{"compound": "VMnAl", "space_group": "I4mm", "method": "optB88-vdW", "cell volume per atom [Å³/atom]": 12.8}